Compound, Symmetry, Method, Electrical resistivity anisotropy ratio (max/min), Phonon-limited resistivity along the most conductive direction at room temperature [μΩ-cm], Line resistivity at 8 nm linewidth and 300 K (square cross-section) [μΩ-cm]
V2C, P-3m1, PBEsol, 1.12, 27.76, 54.0